Formula & Symmetry & Case & Functional & Remark & Result \\
\hline
Cs$_{4}$La$_{4}$Bi$_{4}$SeS & Cmmm & - & DFT-r2SCAN & - & volume 45.3 Å3/atom \\
HfNi$_{4}$Al$_{3}$ & P4/mmm & Ga dopant on an Al site (site 3 of 3), 1 in every 12 substituted & r2SCAN+SOC & doubtful: it includes the strain energy of another functional's geometry & substitution energy 0.62 eV \\